polar orthorhombic (Pca21) Hf0.5Zr0.5O2 with Ge on 6.25% of the cation sites, clamped to the polar phase's (001) plane at -3% biaxial strain, in its own lowest orientation, one quasi-random Hf15Zr15Ge2O64 cell | r2SCAN+rVV10 | effective coordination number of Ge: 5.7 | average bond length of Ge: 1.921 Å | effective coordination number of Hf: 6.5 | average bond length of Hf: 2.114 Å | effective coordination number of Zr: 6.5 | average bond length of Zr: 2.133 Å